| compound | space group | system | theory | remark | result |
|---|---|---|---|---|---|
| bare Mo(110) | - | bis(ethylbenzene)molybdenum adsorbed on a full inhibitor layer of 3-hexyne (bound by hexyne → C6H9* + ½ H2; 3.3 per nm²), 1.54 nm² cell | transition-state theory on r2SCAN+rVV10 | not checked against measurements; a structure isn't fully relaxed; with estimated vibrations | Arrhenius activation energy of molecular desorption (250 °C) 0.73 eV; log10 of the prefactor of molecular desorption in s⁻¹ (250 °C) 18.4; log10 of the rate constant of molecular desorption in s⁻¹ (150 °C) 9.7; log10 of the rate constant of molecular desorption in s⁻¹ (250 °C) 11.4; log10 of the rate constant of molecular desorption in s⁻¹ (350 °C) 12.5 |
| rock-salt-structured MgO with Mg-site Be substitution (4 in 16 f.u.) | - | one quasi-random cell, (001) film clamped to the lattice of NbN, space group P1, pseudocubic axes a ≤ b | DFT (LDA) | the same calculation in PBEsol on the r2SCAN+rVV10 structure missed its lab check; the rock-salt cell is far from its ideal form | optical permittivity along a 3.15; optical permittivity along b 3.16; optical permittivity along c 3.08 |
| gaseous WO2Cl2 | - | name: dichlorodioxotungsten | ωB97M-V//ωB97X-D3(BJ) | not checked against measurements | vertical ionization energy 11.79 eV; adiabatic ionization energy 11.48 eV; vertical electron affinity 1.69 eV; adiabatic electron affinity 2.31 eV; anion vertical detachment energy 3.02 eV |
| beta-Ga2O3 | C2/m | Fe on Ga's site, on the 4i site with 6 O neighbours at a mean 2.00 Å | DD-RSH-CAM | - | distance from the Fe atom to its nearest neighbour, O (charge -1) 2.02 Å; displacement of the Fe atom from the lattice site (charge -1) 0.01 Å |
| SiC | P63mc | Sn on Si's site at the stacking fault (4,1) on (0001), 4H polytype, Zhdanov numbers counted towards the Si face, charge 0 | HSE06 on r2SCAN geometries (VASP) | not checked against measurements | segregation energy (on the site nearest the fault plane, negative if bound, from the bulk's hexagonal site) 0.043 eV; segregation energy (on the lowest site near the fault, negative if bound, from the bulk's hexagonal site) 0.000 eV |
| gas-phase dissociative ionization e⁻ + SeCl(SMe) → SeCl + SMe⁺ + 2 e⁻ | - | - | PBE0-D3(BJ)//ωB97X-D3(BJ) | not checked against measurements | thermochemical threshold energy at 0 K 11.59 eV |
| bond cleavage in Mo(NH2)Cl4* yielding Mo(NH2)Cl3* and Cl* on the Mo/N-terminated (001) facet of β-phase Mo2N | - | - | harmonic transition-state theory on RPBE//rev-vdW-DF2 | - | log10 of the forward rate constant in s⁻¹ (200 °C) 9.8; log10 of the forward rate constant in s⁻¹ (300 °C) 10.3; log10 of the forward rate constant in s⁻¹ (400 °C) 10.7; log10 of the backward rate constant in s⁻¹ (300 °C, per site at unit coverages) 5.3 |
| H at an interstitial site in amorphous In-Ga oxide (In:Ga = 1:1 at. ratio) | - | charge +1 (hydroxyl), O–Ga bond length 2.15 Å, O–In 2.16 and 2.35 Å, H to next O 2.12 Å | DFT (r2SCAN) | a learned potential made the glass; this method's wavenumbers just missed their lab check | harmonic O-H stretch wavenumber 3501 cm-1; O-H bond length 0.979 Å; Bader charge of H 0.61 e |
| low quartz (silica) | - | N replacing O adjacent to a F interstitial, charge -1, C1 symmetry, atom: the defect's F, with 1 Si as neighbours | DFT (r2SCAN) | - | single-atom (Einstein) wavenumber (stiffest axis, with all other atoms held) 531 cm-1; single-atom (Einstein) wavenumber (middle axis, with all other atoms held) 330 cm-1; single-atom (Einstein) wavenumber (softest axis, with all other atoms held) 251 cm-1 |
| Si(111) terminated with one Br per outermost Si atom | - | etch step (*Si)2SiBr2 + HBr(g) → (*Si)SiBr3 + *SiH (HBr breaking the Si-Si back bond; once the site has reacted with 1 HBr), simulation cell with a 1.15 nm² cross-section parallel to the surface | RPBE//r2SCAN+rVV10 | r2SCAN+rVV10 missed its lab check on barriers; a barrierless path may exist; a higher saddle may lie on the way; includes the strain of a crowded layer; other bonds change too; the saddle covers only a later part of the step; the saddle covers only part of the step | reverse barrier 1.59 eV |
| beta-silicon nitride | P63/m | Mn replacing Si, charge 0, spin 3/2, about Cs symmetry, nucleus: Mn with 4 N at 1.80 to 1.85 Å, part of the defect and with the most spin | hybrid DFT (HSE06) | transition-metal guests' couplings missed their lab check; the orbital term is left out, and may be large | isotropic ⁵⁵Mn hyperfine coupling a -92.1 MHz; axial ⁵⁵Mn hyperfine coupling b (A∥ = a + 2b) -34.2 MHz |
| the reaction SiCl4* → SiCl3* + Cl* on Si-terminated C54-TiSi2(111) precovered with 8.8 Si per nm² | - | 1.36 nm² cell | optB88-vdW//rev-vdW-DF2 | the same calculation in rev-vdW-DF2 missed its lab check on clean surfaces' barriers; DFT didn't follow the whole path | activation barrier from the adsorbed reactant 0.64 eV; reverse activation barrier from the separately adsorbed products 1.22 eV; energy of the transition state relative to the gas-phase reactant 0.14 eV |
| gas-phase reaction e + SiCl3(NiPr2) → SiCl2(NiPr2) + Cl⁺ + 2e | - | - | r2SCAN-D4//ωB97X-D3(BJ) | not checked against measurements | thermochemical threshold energy at 0 K 17.64 eV |
| ZrN | Fm-3m | in shear on (001) along [110], other stresses relaxed | DFT (PBEsol) | not checked against measurements | engineering shear strain at the peak stress 31.5 % |
| gas-phase reaction e + COF2 → FCO + F⁺ + 2e | - | - | r2SCAN-D4//ωB97X-D3(BJ) | not checked against measurements | thermochemical threshold energy at 0 K 22.67 eV |
| t-HfO2:La (P42/nmc) with 6.25% La on the cation sublattice and 1.56% charge-compensating V_O on the O sublattice | - | epitaxial constraint: polar phase (001), biaxial strain -2%, orientation of lowest energy for this phase, 1 SQS, Hf30La2O63 | r2SCAN+rVV10 | the tetragonal cell is distorted, and is tetragonal only on average | mean Bader charge of La 2.15 e; mean Bader charge of Hf 2.73 e; mean Bader charge of O -1.37 e |